Computed values

At the r2SCAN level, Ti8C3Sb2N3 [P-3m1, trigonal] shows a width of hyperbolic range of 0.00 eV and a mean interband ε2 from 800 to 2500 nm of 48.
At the r2SCAN level, CaPdAl11 [C2/m, monoclinic] shows a width of hyperbolic range of 0.00 eV and a mean interband ε2 from 800 to 2500 nm of 83.
At the r2SCAN level, Nb8Ru [I4/mmm, tetragonal] shows a width of hyperbolic range of 0.00 eV and a mean interband ε2 from 800 to 2500 nm of 49.
At the r2SCAN level, Au7Sn3 [C2/m] shows a width of hyperbolic range of 0.00 eV and a mean interband ε2 from 800 to 2500 nm of 64.